Relaxed structures from a DFT study of interstitial H at the 1/2⟨111⟩ edge dislocation in Ta (Im-3m)

They can include metastable forms and reference structures, such as a clean host or a free molecule. Learned potentials proposed many of the starting structures, and made any amorphous part.

The defect in the dipole's cell (HTa414), relaxed in PBEsol with the first 232 atoms held:
415
Lattice="32.7401 0 0 0.522 27.8847 -2.6796 0 0 8.0389" pbc="T T T"
Ta 11.855 17.828 -1.352
Ta 14.636 17.769 -1.359
Ta 6.124 22.392 -1.351
Ta 14.77 22.425 -1.352
Ta 9.01 22.459 -1.354
Ta 11.891 22.471 -1.352
Ta 6.016 26.922 -1.368
Ta 8.977 27.024 -1.365
Ta 6.289 17.736 -1.341
Ta 9.064 17.816 -1.35
Ta 11.919 27.045 -1.347
Ta 14.866 26.98 -1.337
Ta 6.184 5.792 -0.051
Ta 9.29 5.956 -0.074
Ta 5.526 10.532 -0.064
Ta 8.22 10.731 -0.057
Ta 3.452 1.175 -0.011
Ta 6.456 1.334 -0.024
Ta 15.372 1.312 -0.002
Ta 9.433 1.44 -0.022
Ta 12.394 1.43 0
Ta 24.4 5.441 -0.013
Ta 27.278 5.415 -0.011
Ta 30.16 5.448 -0.01
Ta 0.31 5.53 -0.017
Ta 21.514 5.519 -0.007
Ta 3.221 5.647 -0.031
Ta 18.609 5.633 0.006
Ta 15.654 5.775 0.022
Ta 24.496 10.09 -0.008
Ta 30.071 10.093 -0.016
Ta 21.73 10.191 0.004
Ta 32.836 10.195 -0.029
Ta 2.827 10.346 -0.049
Ta 18.999 10.337 0.022
Ta 16.301 10.52 0.037
Ta 13.612 10.721 0.035
Ta 10.917 10.816 -0.008
Ta 5.425 15.317 -0.012
Ta 16.416 15.313 -0.011
Ta 8.166 15.443 -0.017
Ta 13.68 15.44 -0.005
Ta 10.923 15.487 -0.01
Ta 8.097 20.133 -0.005
Ta 13.757 20.134 -0.019
Ta 10.927 20.164 -0.012
Ta 8.014 24.724 -0.022
Ta 13.852 24.733 -0.004
Ta 10.933 24.766 -0.014
Ta 12.561 5.95 0.053
Ta 7.46 8.271 1.176
Ta 10.058 8.4 1.231
Ta 20.44 3.291 1.316
Ta 2.375 3.358 1.334
Ta 17.459 3.445 1.331
Ta 5.379 3.523 1.317
Ta 14.437 3.62 1.349
Ta 8.407 3.675 1.308
Ta 11.422 3.705 1.332
Ta 26.337 7.727 1.329
Ta 29.168 7.74 1.324
Ta 23.509 7.775 1.338
Ta 31.992 7.807 1.313
Ta 2.052 7.918 1.29
Ta 4.8 8.064 1.252
Ta 1.853 12.686 1.319
Ta 18.179 12.797 1.345
Ta 4.556 12.866 1.307
Ta 7.261 13.045 1.297
Ta 10 13.134 1.318
Ta 15.557 17.735 1.316
Ta 7.211 17.77 1.335
Ta 9.994 17.827 1.328
Ta 12.784 17.816 1.326
Ta 7.087 22.419 1.327
Ta 15.732 22.398 1.326
Ta 9.971 22.469 1.326
Ta 12.85 22.462 1.329
Ta 15.854 26.941 1.343
Ta 7.006 26.964 1.311
Ta 9.959 27.041 1.319
Ta 12.899 27.032 1.338
Ta 20.7 7.869 1.353
Ta 17.931 8 1.388
Ta 15.235 8.176 1.435
Ta 15.479 12.982 1.357
Ta 12.756 13.113 1.352
Ta 12.629 8.385 1.503
Ta 4.202 5.692 2.644
Ta 7.202 5.856 2.614
Ta 10.363 5.958 2.646
Ta 1.011 10.242 2.645
Ta 3.728 10.404 2.624
Ta 6.424 10.602 2.617
Ta 9.121 10.777 2.63
Ta 4.454 1.229 2.664
Ta 16.371 1.258 2.674
Ta 7.45 1.376 2.654
Ta 13.385 1.398 2.68
Ta 10.42 1.453 2.664
Ta 25.359 5.426 2.667
Ta 28.238 5.42 2.67
Ta 22.477 5.488 2.669
Ta 31.122 5.47 2.668
Ta 1.277 5.566 2.659
Ta 19.581 5.592 2.681
Ta 16.645 5.724 2.694
Ta 13.601 5.907 2.734
Ta 25.423 10.071 2.669
Ta 30.996 10.12 2.661
Ta 22.649 10.151 2.679
Ta 19.905 10.285 2.695
Ta 17.199 10.456 2.713
Ta 14.51 10.66 2.716
Ta 11.815 10.803 2.696
Ta 17.322 15.259 2.665
Ta 6.336 15.366 2.664
Ta 14.595 15.405 2.675
Ta 9.084 15.467 2.664
Ta 11.843 15.481 2.672
Ta 6.216 20.083 2.682
Ta 9.04 20.15 2.671
Ta 14.699 20.112 2.657
Ta 11.871 20.161 2.666
Ta 6.058 24.664 2.655
Ta 8.988 24.746 2.66
Ta 14.828 24.707 2.678
Ta 11.906 24.763 2.67
Ta 8.321 8.349 3.827
Ta 5.696 8.124 3.917
Ta 0.395 3.265 4.02
Ta 3.371 3.411 4.008
Ta 18.457 3.39 4.005
Ta 6.389 3.582 3.99
Ta 15.448 3.561 4.022
Ta 9.412 3.696 3.997
Ta 12.428 3.689 4.02
Ta 27.281 7.724 4.008
Ta 0.189 7.84 3.988
Ta 21.633 7.833 4.026
Ta 24.45 7.754 4.015
Ta 30.111 7.757 4.001
Ta 2.975 7.963 3.957
Ta 10.906 8.393 4.021
Ta 2.755 12.745 3.994
Ta 19.079 12.739 4.021
Ta 5.456 12.93 3.983
Ta 16.379 12.921 4.033
Ta 8.17 13.087 3.979
Ta 10.92 13.139 4.009
Ta 13.668 13.081 4.038
Ta 5.37 17.695 4.024
Ta 8.136 17.797 4.011
Ta 10.925 17.831 4.008
Ta 13.711 17.797 4.004
Ta 8.049 22.442 4.005
Ta 13.809 22.446 4.009
Ta 10.931 22.473 4.006
Ta 5.021 26.875 3.994
Ta 16.845 26.896 4.022
Ta 7.993 26.998 3.992
Ta 10.939 27.048 4.005
Ta 13.882 27.01 4.021
Ta 18.849 7.953 4.055
Ta 16.126 8.109 4.093
Ta 13.497 8.335 4.184
Ta 17.372 1.202 5.349
Ta 5.456 1.284 5.339
Ta 8.444 1.413 5.335
Ta 26.318 5.417 5.347
Ta 29.198 5.43 5.35
Ta 23.439 5.462 5.347
Ta 32.085 5.498 5.346
Ta 2.246 5.605 5.333
Ta 5.189 5.74 5.317
Ta 8.249 5.922 5.276
Ta 29.143 10.073 5.346
Ta 31.918 10.155 5.336
Ta 1.921 10.292 5.318
Ta 4.627 10.466 5.299
Ta 7.32 10.672 5.3
Ta 10.018 10.806 5.327
Ta 7.25 15.409 5.342
Ta 10.004 15.482 5.346
Ta 12.814 20.15 5.343
Ta 15.638 20.085 5.333
Ta 9.983 20.16 5.349
Ta 7.038 24.697 5.336
Ta 9.961 24.76 5.342
Ta 2.45 1.121 5.352
Ta 11.407 1.449 5.353
Ta 14.378 1.357 5.36
Ta 20.549 5.554 5.356
Ta 17.63 5.677 5.368
Ta 14.644 5.837 5.394
Ta 11.507 5.959 5.377
Ta 23.571 10.117 5.355
Ta 20.815 10.236 5.369
Ta 18.097 10.394 5.388
Ta 15.404 10.589 5.397
Ta 12.712 10.77 5.39
Ta 4.518 15.263 5.351
Ta 15.508 15.362 5.352
Ta 12.762 15.465 5.354
Ta 7.156 20.11 5.358
Ta 15.805 24.675 5.359
Ta 12.879 24.753 5.352
Ta 9.189 8.391 6.52
Ta 3.892 8.011 6.624
Ta 6.586 8.191 6.572
Ta 1.382 3.31 6.697
Ta 19.451 3.338 6.679
Ta 4.373 3.466 6.682
Ta 16.456 3.501 6.696
Ta 7.401 3.637 6.664
Ta 10.419 3.708 6.684
Ta 13.432 3.663 6.708
Ta 25.393 7.737 6.691
Ta 28.225 7.728 6.686
Ta 22.569 7.802 6.701
Ta 31.052 7.78 6.677
Ta 1.123 7.877 6.66
Ta 19.771 7.909 6.722
Ta 3.656 12.804 6.67
Ta 17.279 12.858 6.708
Ta 6.357 12.991 6.659
Ta 14.575 13.037 6.719
Ta 9.083 13.117 6.666
Ta 11.839 13.132 6.7
Ta 17.023 8.051 6.76
Ta 14.357 8.252 6.83
Ta 11.758 8.401 6.805
Ta 25.496 17.11 -1.396
Ta 22.801 17.297 -1.403
Ta 20.109 17.49 -1.394
Ta 17.392 17.649 -1.373
Ta 23.545 22.05 -1.401
Ta 20.572 22.209 -1.374
Ta 17.657 22.331 -1.361
Ta 26.804 26.444 -1.359
Ta 23.829 26.531 -1.362
Ta 20.832 26.686 -1.352
Ta 3.02 26.769 -1.356
Ta 28.188 17.075 -1.337
Ta 30.89 17.212 -1.305
Ta 0.842 17.422 -1.302
Ta 3.547 17.599 -1.322
Ta 26.679 21.952 -1.317
Ta 29.954 21.961 -1.277
Ta 33.02 22.151 -1.318
Ta 3.223 22.286 -1.336
Ta 29.765 26.475 -1.335
Ta 32.753 26.605 -1.341
Ta 17.838 26.847 -1.341
Ta 24.71 19.546 -0.192
Ta 22.082 19.776 -0.097
Ta 19.357 19.931 -0.06
Ta 27.272 0.845 -0.009
Ta 24.328 0.88 -0.024
Ta 30.218 0.891 0.004
Ta 0.45 1.015 0.002
Ta 21.364 0.992 -0.025
Ta 18.371 1.15 -0.014
Ta 27.282 10.056 -0.013
Ta 27.286 14.746 -0.016
Ta 24.539 14.804 -0.043
Ta 30.037 14.798 0.015
Ta 21.827 14.966 -0.038
Ta 32.752 14.958 0.012
Ta 2.713 15.145 0.001
Ta 19.126 15.145 -0.026
Ta 27.304 19.495 -0.037
Ta 2.494 19.928 0.04
Ta 5.28 20.051 0.008
Ta 16.574 20.051 -0.03
Ta 25.771 24.217 -0.009
Ta 28.791 24.188 0.002
Ta 22.751 24.329 -0.027
Ta 31.819 24.305 0.009
Ta 2.099 24.479 -0.011
Ta 19.746 24.498 -0.01
Ta 5.075 24.625 -0.024
Ta 16.783 24.638 0
Ta 32.516 19.763 0.08
Ta 29.89 19.537 0.174
Ta 24.595 21.982 1.237
Ta 26.305 3.126 1.326
Ta 29.223 3.143 1.336
Ta 23.382 3.181 1.319
Ta 32.153 3.226 1.341
Ta 26.362 12.405 1.322
Ta 29.122 12.419 1.33
Ta 23.61 12.482 1.32
Ta 31.87 12.522 1.331
Ta 20.883 12.627 1.33
Ta 26.395 17.085 1.296
Ta 23.697 17.229 1.279
Ta 21.009 17.43 1.28
Ta 18.302 17.6 1.3
Ta 21.552 22.164 1.295
Ta 4.193 22.326 1.337
Ta 18.624 22.292 1.313
Ta 27.792 26.437 1.334
Ta 24.823 26.496 1.318
Ta 30.76 26.512 1.343
Ta 21.835 26.631 1.323
Ta 1.018 26.661 1.333
Ta 4.022 26.824 1.319
Ta 18.837 26.792 1.335
Ta 29.09 17.103 1.358
Ta 31.788 17.283 1.378
Ta 1.742 17.486 1.372
Ta 4.457 17.649 1.35
Ta 27.833 21.931 1.36
Ta 31.005 22.028 1.386
Ta 1.267 22.199 1.353
Ta 25.586 19.501 2.485
Ta 25.449 14.773 2.641
Ta 22.729 14.905 2.638
Ta 20.027 15.088 2.649
Ta 22.98 19.718 2.561
Ta 20.278 19.885 2.606
Ta 17.508 20.015 2.643
Ta 23.764 24.269 2.646
Ta 28.253 0.85 2.677
Ta 22.356 0.948 2.654
Ta 25.311 0.858 2.658
Ta 31.204 0.925 2.685
Ta 1.449 1.066 2.677
Ta 19.37 1.096 2.662
Ta 28.213 10.06 2.666
Ta 28.206 14.751 2.674
Ta 30.946 14.841 2.697
Ta 0.912 15.023 2.688
Ta 3.615 15.204 2.676
Ta 28.165 19.472 2.742
Ta 0.673 19.825 2.744
Ta 3.418 19.973 2.706
Ta 26.778 24.192 2.673
Ta 29.803 24.213 2.69
Ta 20.744 24.445 2.664
Ta 32.833 24.369 2.68
Ta 3.095 24.533 2.663
Ta 17.767 24.594 2.679
Ta 30.757 19.613 2.824
Ta 25.545 21.957 3.916
Ta 27.277 3.123 4.009
Ta 21.424 3.249 3.995
Ta 24.358 3.154 4.001
Ta 30.197 3.165 4.017
Ta 24.526 12.447 3.999
Ta 27.283 12.398 4.004
Ta 30.04 12.444 4.011
Ta 21.789 12.575 4.005
Ta 32.781 12.573 4.008
Ta 27.292 17.061 3.997
Ta 29.993 17.149 4.049
Ta 24.599 17.166 3.961
Ta 21.907 17.365 3.956
Ta 2.642 17.545 4.044
Ta 19.208 17.548 3.972
Ta 16.476 17.694 3.991
Ta 22.533 22.114 3.967
Ta 32.032 22.098 4.047
Ta 2.249 22.245 4.028
Ta 19.595 22.253 3.989
Ta 5.158 22.361 4.012
Ta 16.693 22.366 4.003
Ta 25.816 26.461 3.998
Ta 28.775 26.45 4.023
Ta 22.833 26.581 3.999
Ta 31.753 26.555 4.022
Ta 2.019 26.716 4.008
Ta 19.834 26.74 4.011
Ta 32.685 17.353 4.06
Ta 28.966 21.928 4.054
H 27.122 21.361 4.919
Ta 26.458 19.469 5.216
Ta 23.854 19.632 5.206
Ta 26.293 0.845 5.344
Ta 23.343 0.91 5.334
Ta 20.368 1.042 5.338
Ta 26.351 10.059 5.347
Ta 23.63 14.849 5.315
Ta 26.366 14.751 5.331
Ta 20.927 15.028 5.325
Ta 18.226 15.203 5.339
Ta 21.186 19.832 5.274
Ta 18.436 19.975 5.311
Ta 24.773 24.234 5.331
Ta 21.745 24.391 5.339
Ta 4.088 24.581 5.338
Ta 29.235 0.866 5.361
Ta 32.195 0.967 5.364
Ta 29.125 14.766 5.366
Ta 31.851 14.895 5.375
Ta 1.812 15.085 5.364
Ta 1.579 19.88 5.413
Ta 4.346 20.014 5.375
Ta 27.792 24.196 5.357
Ta 30.808 24.25 5.375
Ta 1.095 24.425 5.356
Ta 18.755 24.549 5.355
Ta 29.04 19.475 5.516
Ta 31.631 19.695 5.465
Ta 25.332 3.136 6.682
Ta 28.25 3.129 6.692
Ta 22.405 3.212 6.676
Ta 31.173 3.193 6.699
Ta 25.443 12.421 6.679
Ta 28.202 12.404 6.687
Ta 22.698 12.524 6.682
Ta 30.956 12.48 6.691
Ta 0.949 12.627 6.683
Ta 19.98 12.682 6.695

The defect in the dipole's cell (HTa414), relaxed in PBEsol with the first 231 atoms held:
415
Lattice="32.7401 0 0 0.522 27.8847 -2.6796 0 0 8.0389" pbc="T T T"
Ta 11.855 17.828 -1.352
Ta 6.124 22.392 -1.351
Ta 9.01 22.459 -1.354
Ta 11.891 22.471 -1.352
Ta 3.021 26.77 -1.357
Ta 6.016 26.922 -1.368
Ta 8.977 27.024 -1.365
Ta 3.545 17.599 -1.323
Ta 6.289 17.736 -1.341
Ta 9.064 17.816 -1.35
Ta 3.224 22.286 -1.338
Ta 11.919 27.045 -1.347
Ta 6.184 5.792 -0.051
Ta 9.29 5.956 -0.074
Ta 5.526 10.532 -0.064
Ta 8.22 10.731 -0.057
Ta 0.45 1.016 0.001
Ta 3.452 1.175 -0.011
Ta 6.456 1.334 -0.024
Ta 9.433 1.44 -0.022
Ta 12.394 1.43 0
Ta 27.278 5.415 -0.011
Ta 30.16 5.448 -0.01
Ta 0.31 5.53 -0.017
Ta 3.221 5.647 -0.031
Ta 18.609 5.633 0.006
Ta 15.654 5.775 0.022
Ta 24.496 10.09 -0.008
Ta 27.282 10.057 -0.012
Ta 30.071 10.093 -0.016
Ta 21.73 10.191 0.004
Ta 32.836 10.195 -0.029
Ta 2.827 10.346 -0.049
Ta 18.999 10.337 0.022
Ta 16.301 10.52 0.037
Ta 13.612 10.721 0.035
Ta 10.917 10.816 -0.008
Ta 2.711 15.147 0.001
Ta 5.425 15.317 -0.012
Ta 8.166 15.443 -0.017
Ta 13.68 15.44 -0.005
Ta 10.923 15.487 -0.01
Ta 5.278 20.05 0.007
Ta 8.097 20.133 -0.005
Ta 10.927 20.164 -0.012
Ta 5.075 24.625 -0.025
Ta 8.014 24.724 -0.022
Ta 10.933 24.766 -0.014
Ta 12.561 5.95 0.053
Ta 7.46 8.271 1.176
Ta 10.058 8.4 1.231
Ta 32.152 3.226 1.341
Ta 2.375 3.358 1.334
Ta 5.379 3.523 1.317
Ta 14.437 3.62 1.349
Ta 8.407 3.675 1.308
Ta 11.422 3.705 1.332
Ta 26.337 7.727 1.329
Ta 29.168 7.74 1.324
Ta 23.509 7.775 1.338
Ta 31.992 7.807 1.313
Ta 2.052 7.918 1.29
Ta 4.8 8.064 1.252
Ta 31.87 12.525 1.331
Ta 1.853 12.686 1.319
Ta 4.556 12.866 1.307
Ta 7.261 13.045 1.297
Ta 10 13.134 1.318
Ta 7.211 17.77 1.335
Ta 9.994 17.827 1.328
Ta 12.784 17.816 1.326
Ta 4.193 22.325 1.336
Ta 7.087 22.419 1.327
Ta 9.971 22.469 1.326
Ta 12.85 22.462 1.329
Ta 4.022 26.824 1.318
Ta 7.006 26.964 1.311
Ta 9.959 27.041 1.319
Ta 12.899 27.032 1.338
Ta 20.7 7.869 1.353
Ta 17.931 8 1.388
Ta 15.235 8.176 1.435
Ta 15.479 12.982 1.357
Ta 12.756 13.113 1.352
Ta 1.737 17.488 1.371
Ta 4.455 17.65 1.35
Ta 12.629 8.385 1.503
Ta 4.202 5.692 2.644
Ta 7.202 5.856 2.614
Ta 10.363 5.958 2.646
Ta 1.011 10.242 2.645
Ta 3.728 10.404 2.624
Ta 6.424 10.602 2.617
Ta 9.121 10.777 2.63
Ta 1.449 1.067 2.677
Ta 4.454 1.229 2.664
Ta 7.45 1.376 2.654
Ta 13.385 1.398 2.68
Ta 10.42 1.453 2.664
Ta 28.238 5.42 2.67
Ta 31.122 5.47 2.668
Ta 1.277 5.566 2.659
Ta 19.581 5.592 2.681
Ta 16.645 5.724 2.694
Ta 13.601 5.907 2.734
Ta 25.423 10.071 2.669
Ta 28.213 10.061 2.667
Ta 30.996 10.12 2.661
Ta 22.649 10.151 2.679
Ta 19.905 10.285 2.695
Ta 17.199 10.456 2.713
Ta 14.51 10.66 2.716
Ta 11.815 10.803 2.696
Ta 0.909 15.026 2.688
Ta 3.613 15.205 2.676
Ta 6.336 15.366 2.664
Ta 14.595 15.405 2.675
Ta 9.084 15.467 2.664
Ta 11.843 15.481 2.672
Ta 3.415 19.972 2.705
Ta 6.216 20.083 2.682
Ta 9.04 20.15 2.671
Ta 11.871 20.161 2.666
Ta 3.096 24.533 2.661
Ta 6.058 24.664 2.655
Ta 8.988 24.746 2.66
Ta 11.906 24.763 2.67
Ta 8.321 8.349 3.827
Ta 5.696 8.124 3.917
Ta 0.395 3.265 4.02
Ta 3.371 3.411 4.008
Ta 6.389 3.582 3.99
Ta 15.448 3.561 4.022
Ta 9.412 3.696 3.997
Ta 12.428 3.689 4.02
Ta 27.281 7.724 4.008
Ta 0.189 7.84 3.988
Ta 21.633 7.833 4.026
Ta 24.45 7.754 4.015
Ta 30.111 7.757 4.001
Ta 2.975 7.963 3.957
Ta 10.906 8.393 4.021
Ta 30.04 12.447 4.013
Ta 32.78 12.575 4.008
Ta 2.755 12.745 3.994
Ta 5.456 12.93 3.983
Ta 16.379 12.921 4.033
Ta 8.17 13.087 3.979
Ta 10.92 13.139 4.009
Ta 13.668 13.081 4.038
Ta 2.639 17.546 4.044
Ta 5.37 17.695 4.024
Ta 8.136 17.797 4.011
Ta 10.925 17.831 4.008
Ta 13.711 17.797 4.004
Ta 5.159 22.36 4.012
Ta 8.049 22.442 4.005
Ta 10.931 22.473 4.006
Ta 2.019 26.716 4.007
Ta 5.021 26.875 3.994
Ta 7.993 26.998 3.992
Ta 10.939 27.048 4.005
Ta 18.849 7.953 4.055
Ta 16.126 8.109 4.093
Ta 13.497 8.335 4.184
Ta 5.456 1.284 5.339
Ta 8.444 1.413 5.335
Ta 29.198 5.43 5.35
Ta 32.085 5.498 5.346
Ta 2.246 5.605 5.333
Ta 5.189 5.74 5.317
Ta 8.249 5.922 5.276
Ta 26.352 10.06 5.348
Ta 29.143 10.073 5.346
Ta 31.918 10.155 5.336
Ta 1.921 10.292 5.318
Ta 4.627 10.466 5.299
Ta 7.32 10.672 5.3
Ta 10.018 10.806 5.327
Ta 7.25 15.409 5.342
Ta 10.004 15.482 5.346
Ta 12.814 20.15 5.343
Ta 9.983 20.16 5.349
Ta 4.088 24.581 5.337
Ta 7.038 24.697 5.336
Ta 9.961 24.76 5.342
Ta 2.45 1.121 5.352
Ta 11.407 1.449 5.353
Ta 14.378 1.357 5.36
Ta 20.549 5.554 5.356
Ta 17.63 5.677 5.368
Ta 14.644 5.837 5.394
Ta 11.507 5.959 5.377
Ta 23.571 10.117 5.355
Ta 20.815 10.236 5.369
Ta 18.097 10.394 5.388
Ta 15.404 10.589 5.397
Ta 12.712 10.77 5.39
Ta 1.809 15.088 5.364
Ta 4.518 15.263 5.351
Ta 12.762 15.465 5.354
Ta 4.345 20.013 5.374
Ta 7.156 20.11 5.358
Ta 12.879 24.753 5.352
Ta 9.189 8.391 6.52
Ta 3.892 8.011 6.624
Ta 6.586 8.191 6.572
Ta 31.172 3.193 6.699
Ta 1.382 3.31 6.697
Ta 4.373 3.466 6.682
Ta 16.456 3.501 6.696
Ta 7.401 3.637 6.664
Ta 10.419 3.708 6.684
Ta 13.432 3.663 6.708
Ta 25.393 7.737 6.691
Ta 28.225 7.728 6.686
Ta 22.569 7.802 6.701
Ta 31.052 7.78 6.677
Ta 1.123 7.877 6.66
Ta 19.771 7.909 6.722
Ta 30.956 12.482 6.692
Ta 0.948 12.629 6.683
Ta 3.656 12.804 6.67
Ta 17.279 12.858 6.708
Ta 6.357 12.991 6.659
Ta 14.575 13.037 6.719
Ta 9.083 13.117 6.666
Ta 11.839 13.132 6.7
Ta 17.023 8.051 6.76
Ta 14.357 8.252 6.83
Ta 11.758 8.401 6.805
Ta 25.486 17.097 -1.386
Ta 22.79 17.274 -1.395
Ta 20.1 17.485 -1.394
Ta 17.387 17.65 -1.373
Ta 14.634 17.77 -1.359
Ta 23.565 22.017 -1.355
Ta 20.58 22.206 -1.373
Ta 17.661 22.334 -1.36
Ta 14.77 22.426 -1.352
Ta 26.803 26.438 -1.356
Ta 23.838 26.531 -1.368
Ta 20.841 26.68 -1.357
Ta 28.184 17.083 -1.325
Ta 30.882 17.227 -1.302
Ta 0.836 17.428 -1.304
Ta 26.796 21.919 -1.346
Ta 29.995 21.981 -1.278
Ta 33.03 22.151 -1.321
Ta 29.77 26.482 -1.339
Ta 32.759 26.611 -1.344
Ta 17.843 26.845 -1.343
Ta 14.867 26.98 -1.337
Ta 24.695 19.531 -0.187
Ta 22.071 19.764 -0.093
Ta 19.354 19.931 -0.061
Ta 27.272 0.843 -0.008
Ta 24.329 0.882 -0.026
Ta 30.218 0.895 0.004
Ta 21.368 0.988 -0.029
Ta 18.373 1.148 -0.015
Ta 15.372 1.312 -0.002
Ta 24.399 5.441 -0.013
Ta 21.514 5.519 -0.007
Ta 27.291 14.746 -0.008
Ta 24.538 14.794 -0.036
Ta 30.037 14.805 0.018
Ta 21.822 14.955 -0.036
Ta 32.749 14.964 0.012
Ta 19.123 15.143 -0.024
Ta 16.414 15.312 -0.01
Ta 27.28 19.483 0.02
Ta 2.49 19.926 0.036
Ta 13.756 20.134 -0.019
Ta 16.572 20.054 -0.031
Ta 25.794 24.191 -0.022
Ta 28.815 24.195 0.004
Ta 22.773 24.314 -0.027
Ta 31.839 24.317 0.005
Ta 2.105 24.482 -0.013
Ta 19.757 24.494 -0.011
Ta 16.786 24.639 -0.001
Ta 13.852 24.734 -0.005
Ta 32.503 19.77 0.075
Ta 29.87 19.551 0.157
Ta 26.304 3.126 1.326
Ta 29.222 3.146 1.336
Ta 23.383 3.18 1.317
Ta 20.44 3.29 1.317
Ta 17.459 3.445 1.331
Ta 26.365 12.404 1.325
Ta 29.124 12.422 1.332
Ta 23.61 12.476 1.322
Ta 20.881 12.623 1.331
Ta 18.177 12.796 1.345
Ta 26.386 17.071 1.308
Ta 23.689 17.208 1.286
Ta 20.998 17.422 1.282
Ta 18.296 17.6 1.3
Ta 15.556 17.736 1.317
Ta 24.635 21.966 1.275
Ta 21.563 22.156 1.295
Ta 18.624 22.295 1.312
Ta 15.73 22.399 1.325
Ta 27.795 26.439 1.335
Ta 24.829 26.481 1.311
Ta 30.768 26.52 1.341
Ta 21.844 26.623 1.317
Ta 1.021 26.665 1.331
Ta 18.842 26.791 1.332
Ta 15.855 26.941 1.343
Ta 29.082 17.118 1.37
Ta 31.779 17.296 1.38
Ta 27.912 21.923 1.363
Ta 31.038 22.046 1.377
Ta 1.276 22.198 1.352
Ta 25.558 19.479 2.506
Ta 22.357 0.945 2.65
Ta 22.722 14.892 2.64
Ta 22.957 19.69 2.558
Ta 20.271 19.886 2.606
Ta 17.504 20.017 2.642
Ta 23.778 24.274 2.632
Ta 25.312 0.855 2.658
Ta 28.252 0.851 2.677
Ta 31.205 0.93 2.684
Ta 19.374 1.093 2.66
Ta 16.372 1.258 2.674
Ta 25.359 5.427 2.667
Ta 22.477 5.488 2.669
Ta 25.451 14.766 2.651
Ta 28.21 14.754 2.683
Ta 30.944 14.849 2.698
Ta 20.022 15.084 2.651
Ta 17.319 15.258 2.665
Ta 0.661 19.828 2.742
Ta 14.697 20.112 2.657
Ta 26.811 24.183 2.661
Ta 29.825 24.224 2.69
Ta 20.754 24.437 2.66
Ta 32.843 24.374 2.679
Ta 17.773 24.597 2.677
Ta 14.828 24.707 2.678
Ta 28.123 19.489 2.799
Ta 30.729 19.632 2.805
Ta 25.83 21.909 3.909
Ta 22.519 22.099 3.946
Ta 27.276 3.124 4.009
Ta 21.424 3.247 3.995
Ta 24.358 3.153 3.999
Ta 30.196 3.167 4.017
Ta 18.457 3.389 4.004
Ta 24.527 12.441 4.002
Ta 27.284 12.4 4.007
Ta 21.788 12.569 4.007
Ta 19.077 12.738 4.02
Ta 24.587 17.14 3.969
Ta 27.284 17.068 4.013
Ta 21.898 17.352 3.962
Ta 19.201 17.545 3.972
Ta 16.473 17.695 3.992
Ta 32.039 22.104 4.045
Ta 2.252 22.242 4.028
Ta 19.591 22.252 3.985
Ta 13.809 22.447 4.009
Ta 16.694 22.369 4.002
Ta 25.821 26.461 3.998
Ta 28.782 26.456 4.019
Ta 22.847 26.569 3.995
Ta 31.761 26.563 4.019
Ta 19.841 26.737 4.007
Ta 16.846 26.897 4.021
Ta 13.882 27.01 4.021
Ta 29.984 17.167 4.055
Ta 32.676 17.364 4.059
Ta 28.97 21.94 4.072
H 24.22 22.418 4.889
Ta 23.824 19.58 5.205
Ta 26.292 0.845 5.344
Ta 23.346 0.904 5.33
Ta 20.373 1.038 5.334
Ta 17.374 1.202 5.349
Ta 26.318 5.418 5.347
Ta 23.439 5.462 5.346
Ta 26.37 14.749 5.341
Ta 23.627 14.836 5.319
Ta 20.921 15.019 5.326
Ta 18.222 15.202 5.339
Ta 26.42 19.468 5.274
Ta 21.174 19.828 5.275
Ta 18.432 19.976 5.311
Ta 15.636 20.085 5.333
Ta 24.8 24.251 5.339
Ta 21.756 24.385 5.333
Ta 29.234 0.869 5.36
Ta 32.196 0.972 5.363
Ta 29.126 14.773 5.372
Ta 31.847 14.904 5.375
Ta 15.506 15.361 5.353
Ta 1.571 19.879 5.409
Ta 27.808 24.183 5.358
Ta 30.823 24.263 5.372
Ta 1.106 24.427 5.353
Ta 18.763 24.549 5.354
Ta 15.806 24.677 5.359
Ta 28.997 19.504 5.522
Ta 31.609 19.706 5.453
Ta 25.331 3.136 6.682
Ta 28.249 3.13 6.692
Ta 22.405 3.211 6.675
Ta 19.452 3.337 6.678
Ta 25.445 12.417 6.682
Ta 28.204 12.407 6.69
Ta 22.697 12.519 6.684
Ta 19.978 12.679 6.695
